MoReS2Se2 [No. 187] (biaxial ε∥ = +0.8%, (0001) plane) was studied in PBE+D3(BJ), where its ε⊥ (normal to the (0001) plane) equals -0.704 %.
Within DFT-PBEsol, 10H-SiC [No. 156] (biaxial ε∥ = +2.4%, (0001) plane) is found to have an ε⊥ (normal to the (0001) plane) of -0.488 %.
Within DFT (r2SCAN), ordered ZnSn0.5Si0.5O3 [No. 146] (biaxial ε∥ = +1.2%, (0001) plane) is found to have an ε⊥ (normal to the (0001) plane) of -0.780 %.
ordered Cd0.5Zn0.5S0.5Se0.5 [No. 160] (biaxial ε∥ = +0.5%, (0001) plane) was studied in DFT-PBEsol, where its ε⊥ (normal to the (0001) plane) equals -0.365 %.
Within rev-vdW-DF2, ordered TiS1.5Se0.5 [No. 156] (biaxial ε∥ = -1.5%, (0001) plane) is found to have an ε⊥ (normal to the (0001) plane) of 0.917 %.
Within PBE+D3(BJ), BiSbSe2Te [No. 160] (biaxial ε∥ = -0.75%, (0001) plane) is found to have an ε⊥ (normal to the (0001) plane) of 0.823 %.
Within DFT-PBEsol, ilmenite CdSnO3 [No. 148] (biaxial ε∥ = -0.5%, (0001) plane) is found to have an ε⊥ (normal to the (0001) plane) of 0.556 %.
CrZrCN [R3m] (-1.5% biaxial strain in the (0001) plane) was studied in DFT-PBEsol (remark: not the ground state), where its ε⊥ (normal to the (0001) plane) equals 0.976 %.
Within DFT-PBEsol, ordered Cd0.25Hg0.25Zn0.5S [No. 156] (biaxial ε∥ = +1.2%, (0001) plane) is found to have an ε⊥ (normal to the (0001) plane) of -0.882 %.
ordered MoS0.5Se1.5 [No. 156] (biaxial ε∥ = +2%, (0001) plane) was studied in r2SCAN+D3(BJ), where its ε⊥ (normal to the (0001) plane) equals -0.808 %.
Within rev-vdW-DF2, Ge2SbGaTe5 [P3m1] (-3% biaxial strain in the (0001) plane) is found to have an ε⊥ (normal to the (0001) plane) of 3.069 %.
NaMg14V [No. 187] (biaxial ε∥ = -0.8%, (0001) plane) was studied in DFT-PBEsol, where its ε⊥ (normal to the (0001) plane) equals 0.444 %.